Calculated properties

Zr5TiC6 (C2/m) by r2SCAN => shortest interatomic distance 2.267 Å
La2Fe2P2N (C2/m) by r2SCAN => shortest interatomic distance 1.832 Å
Bi5Sb7 (010) surface (Cm, No. 8), film thickness 13.2 Å by r2SCAN (remark: doubtful: the cells may differ in a second way, such as a distortion that only some of them made, so their differences needn't come from the stated change) => shortest interatomic distance 2.897 Å
Cd3Mg2Te5 (C2, No. 5) by r2SCAN => shortest interatomic distance 2.792 Å
GaIn2ScN4 (Cm, No. 8) by r2SCAN => shortest interatomic distance 2.152 Å
AlAg2 (Cm, No. 8) by r2SCAN => shortest interatomic distance 2.726 Å
Ni3PtSi4 (P21/m, No. 11) by r2SCAN => shortest interatomic distance 2.222 Å
AuPd2Pt (C2/m, No. 12) by r2SCAN => shortest interatomic distance 2.780 Å
MnFeCoNi (P3m1), (11-20) surface, 7.3 Å film by PBEsol (remark: doubtful) => shortest interatomic distance 2.300 Å
WSi2O6 (C2/c, No. 15) by HSE06 => shortest interatomic distance 1.593 Å
Ti5ZrC6 (C2/m, No. 12) by r2SCAN => shortest interatomic distance 2.140 Å
monazite-type SrSeO4 by HSE06 => shortest interatomic distance 1.630 Å
AgPd8Te2 (C2/m, No. 12) by PBEsol => shortest interatomic distance 2.597 Å
Mo8WTa2 (C2/m, No. 12) by r2SCAN => shortest interatomic distance 2.709 Å
Ta2NbW2Mo4 (C2/m) by r2SCAN => shortest interatomic distance 2.707 Å
LiTiSi2O6 (C2/c) by r2SCAN => shortest interatomic distance 1.598 Å